Simulation summary

[LDA] Ge₃Sb₂Se₆ (Cm, no. 8), Sn-on-Sb substitution (site 1 of 2), 1 in 6 (remark: doubtful: it includes the strain energy of another functional's geometry): substitution energy E_sub = -0.63 eV